When tetragonal Ag1 F6 U1 (No. 84) (element: F) is calculated with harmonic phonons (r²SCAN+U, with PBEsol+U's Born charges), the root-mean-square displacement of F along one axis at 0 K by r2SCAN+U is 0.0705 Å and the root-mean-square displacement of F along one axis at 298 K by r2SCAN+U is 0.151 Å.